Simulation summary

We ran r2SCAN meta-GGA on a neutral vacant Pt site (Va$_{Pt}$) (site 2 of 3) in Mg$_{3}$RhPt$_{2}$ (P-3m1) (supercell size: 48 atoms) and found that its mean radial displacement of the defect's first coordination shell (positive outward) is -0.049 Å and its largest atomic shift in the host crystal is 0.051 Å. We ran r2SCAN meta-GGA on a neutral Al antisite on the Ti site (Al$_{Ti}$) in ZrTi$_{2}$Al$_{5}$ (C2/m) (supercell size: 32 atoms) and found that its mean radial displacement of the defect's first coordination shell (positive outward) is -0.016 Å and its largest atomic shift in the host crystal is 0.090 Å. When a neutral Ge vacancy (site 1 of 3) in ScGe2 (C2/c) (48-atom cell) is calculated with r2SCAN meta-GGA, the mean radial displacement of the defect's first coordination shell (positive outward) is 0.010 Å and the largest atomic shift in the host crystal is 0.069 Å. We ran r2SCAN meta-GGA on a neutral Rh vacancy (site 1 of 2) in IrRh4Al5 (P4/mmm) (40-atom cell) and found that its mean radial displacement of the defect's first coordination shell (positive outward) is -0.074 Å and its largest atomic shift in the host crystal is 0.077 Å.